Calculations on ordered SrSi0.5Ge0.5N2 in I-4 with AM05 (remark: doubtful: it includes the strain energy of another functional's geometry) yield an energy of mixing from SrGeN2 and SrSiN2 in the I-42d structure of 4.367 meV/atom.
Calculations on CaZnF5 in C2/c (lattice parameters set to SrZnF5 values) with r²SCAN yield a density of states within about 0.4 eV of the Fermi level of 0.781 states/eV per atom.